Simulation summary

* non-crystalline ZnSnO3, reaction Sn-O + H2 → Sn-H + H-O of one molecule with one Sn-O bond, clean amorphous host at a representative Sn–O bond (2 Å), attacked Sn environment 5 O, leaving O environment 2 Sn + 1 Zn at 126° and 132° to the bond: r2SCAN+rVV10 (remark: a learned potential made the glass) Bader charge of the attacked Sn 2.49 e, Bader charge of the leaving O -1.28 e